When an ordered monolayer of the thiol C10H5F17S (R-SH → RS* + ½ H2, R = 1H,1H,2H,2H-perfluorodecyl) on adsorbate-free θ-phase TaN(0001) with Ta as the top layer is calculated with optB88-vdW on rev-vdW-DF2 geometries (remark: not checked against measurements; the uncoated surface has a lower, rebuilt form; a small difference, which magnifies errors), the ΔE_rxn per additional molecule for a coverage change from 2.69 to 3.36 nm⁻² (exothermic if negative) is -3.9 eV and the ΔE_rxn per additional molecule for a coverage change from 3.36 to 3.84 nm⁻² (exothermic if negative) is -4.5 eV.
When AlEt3 adsorbed on bare MgO(100) (coverage 0.71 per nm², intact) is calculated with r²SCAN+rVV10, the net charge of the adsorbed species by Bader partitioning is -0.08 e and the vacuum level shift upon adsorption is 0.56 eV.
When SiH3CH3* → SiH2CH3* + H* on Si-terminated C54-TiSi2(111) with preadsorbed N(CH3)2 at 3.7 nm⁻² (1.36 nm² cell) is calculated with RPBE//rev-vdW-DF2 (remark: the barrier may be too high, as the path starts above the reactants' lowest state; the layer rearranges into a higher form than its reference, and a lower one may exist), the reverse Ea relative to isolated adsorbed products is 0.66 eV and the apparent activation energy relative to the gas-phase reactant is 1.37 eV.
We ran RPBE//r²SCAN+rVV10 on the etch reaction BaF2(s) + H(Me2amd)(g) → BaF(Me2amd)(g) + HF(g) (Me2amd = N,N'-dimethylacetamidinate) of bulk BaF2 (Fm-3m) (remark: only r2SCAN+rVV10 has a lab check's verdict) and found that its energy of the overall reaction per atom removed is 3.54 eV.
We ran rev-vdW-DF2 on an adatom of oxygen on the (111)-oriented palladium surface (the most weakly bound atom of an adsorbed layer of 15.1 O atoms/nm² (9 per cell), with the others left on the surface, most stable site) (remark: metastable, as a structure with a displaced host atom lies over 1 eV lower) and found that its wavenumber ν̃ of the lowest of three localised oxygen vibrations in a static lattice is 381 1/cm, its middle of the three vibrational frequencies of O (host atoms fixed) is 381 1/cm and its frozen-host frequency of the hardest of the three vibrational modes of the oxygen atom is 427 1/cm.
When Mg_ad on free-standing ML 2H-MoSe2 is calculated with r²SCAN+rVV10 (remark: not checked against measurements), the binding energy of the free neutral atom to the sheet (positive if bound) is 0.43 eV.
When the recoil ejection of Ti from the surface of clean TiN(100) surface after addition of 22.4 O/nm² (kick along the outward normal to the Ti atom, which has 5 Ti-O bonds to the surface and lies 2.15 Å below the highest atom, 0.71 nm² cell at 0 K, one trajectory after a recoil of 14.77 eV) is calculated with r²SCAN molecular dynamics, the magnetization integrated over the atomic spheres of the Ti at 7.18 fs is 0.00 μ_B, the magnetization integrated over the atomic spheres of the Ti at 15.03 fs is 0.85 μ_B, the magnetization integrated over the atomic spheres of the Ti at 22 fs is 1.33 μ_B, the magnetization integrated over the atomic spheres of the Ti at 31.2 fs is 1.71 μ_B, the magnetization integrated over the atomic spheres of the Ti at 41.99 fs is 1.87 μ_B and the magnetization integrated over the atomic spheres of the Ti at 53.05 fs is 2.10 μ_B.
We ran optB88-vdW//rev-vdW-DF2 on SiH2Br2* scission to SiHBr2* + H* on Si-terminated ZrSi2 (021) (axis convention c < a < b) (remark: the same calculation in rev-vdW-DF2 missed its lab check) and found that its forward barrier Ea,fwd, referenced to the adsorbed reactant is 0.17 eV and its apparent activation energy relative to the gas-phase reactant is -0.41 eV.